{"formula": "single Bi atom on freestanding 1H-phase WSe2 monolayer with two Se vacancies on opposite faces at nearest sites", "case": "where it lands, in a periodic sheet of 79 atoms", "xc": "HSE06+rVV10 on r2SCAN+rVV10 geometries", "highest filled level relative to the vacuum (on the atom's side) [eV]": -5.28, "lowest empty level relative to the vacuum (on the atom's side) [eV]": -4.65}
{"formula": "In-Ga-Zn oxide (amorphous, 2:3:1 metal atomic ratio)", "case": "O atom (bonded to 2 In, 1 Ga and 1 Zn; 3.62 Å from the defect) at an O vacancy holding two H (charge 0; as two H on metals; the missing O was bonded to 2 In, 1 Ga and 1 Zn; nearest metals In at 1.8 Å, Ga at 2.1 Å, Zn at 2.4 Å, In at 2.4 Å and In at 3.4 Å)", "xc": "r2SCAN", "remark": "not checked against measurements; a learned potential made the glass; with the core hole its sign may differ", "initial-state O 1s binding-energy shift (relative to its element's mean in the defect-free film) [eV]": 0.37, "initial-state O 1s binding-energy shift (relative to the same atom without the defect) [eV]": 0.03}
{"formula": "the gas-phase reaction SiHMe(OEt)2 + HF → SiHMeF(OEt) + EtOH", "xc": "ωB97M(2)//PBE0-D3(BJ)", "remark": "not checked against measurements", "reaction enthalpy at 298 K [kJ/mol]": -40.6}
{"formula": "non-crystalline InGaZnO4", "case": "O atom (bonded to 2 In and 2 Zn; 2.60 Å from the defect) at interstitial H (charge -1; as a hydroxyl; nearest metals Ga at 2.3 Å, In at 2.8 Å, In at 2.9 Å, In at 3.2 Å and In at 3.3 Å)", "xc": "LAK on r2SCAN geometries", "remark": "such values missed their lab check; a learned potential made the glass; it may ionize in a larger cell; metals trap two of the electrons, and in HSE06 such forms are almost never as stable as charge +1", "quadrupole coupling C_Q of ¹⁷O [MHz]": -1.23}
{"formula": "2H-MoSe2", "case": "Ge substitutional on Se (Ge(Se))", "xc": "r2SCAN+rVV10", "unpaired electrons (charge 0)": 0.0, "unpaired electrons (charge -1)": 1, "unpaired electrons (charge -2)": 0.0, "local moment on the Ge atom (charge -1, in its PAW sphere) [μB]": 0.25}
{"formula": "SrRh2As2", "sg": "I4/mmm", "case": "r2SCAN structure", "xc": "HSE06 + Boltzmann transport with a constant relaxation time", "remark": "the same calculation in r2SCAN missed its lab check on Hall coefficients for a constant mean free path; the mean Hall coefficient's sign depends on the scattering that is assumed", "ordinary weak-field Hall coefficient at 295 K (negative if electron-like) (field along a) [×10⁻¹⁰ m³/C]": 1.73, "ordinary weak-field Hall coefficient at 295 K (negative if electron-like) (field along c) [×10⁻¹⁰ m³/C]": -0.516, "ordinary weak-field Hall coefficient at 295 K (negative if electron-like) (averaged over directions) [×10⁻¹⁰ m³/C]": 0.981}
{"formula": "silicon dangling bond back-bonded to three carbon atoms near the interface of SiO2 with the (11-20) face of 4H-SiC", "case": "0.8 Å into the 4H-SiC from interface 2, total charge 0, reaction: Si-H → bare Si + H in a nearby bond", "xc": "r2SCAN", "remark": "one path at one site in one model; the bonds that change differ from those named; an end point may not be fully relaxed; a higher saddle may be missing; more than one step, with one saddle converged; the same calculation in HSE06 missed its lab check", "forward barrier [eV]": 4.21}
{"formula": "an N vacancy near the interface of Si2N2O on Si(001)", "case": "1.7 Å into the amorphous Si2N2O from interface 2, at a site bonded to 3 Si", "xc": "HSE06", "remark": "one site in one model; this method missed its lab check", "transition level above valence band of Si (0/-1) [eV]": 1.07, "transition level below conduction band of Si (0/-1) [eV]": 0.06, "transition level above valence band of amorphous Si2N2O (0/-1) [eV]": 2.79, "transition level below conduction band of amorphous Si2N2O (0/-1) [eV]": 2.22}